Computed values

With LDA, we obtain for a bilayer of H-WSTe (S-W-Te from the bottom) midway between AbA BaB and AbA CbC stacking (atomic planes listed from the bottom, A/B/C for anions and a/b/c for cations) (remark: not checked against measurements; rough, as the gap is nearly or fully closed) an energy relative to AbA BaB stacking of 36.83 meV per unit cell, an interlayer spacing between the facing atomic planes of 3.305 Å and an electrostatic potential step (vacuum above minus below) of 2493.3 mV.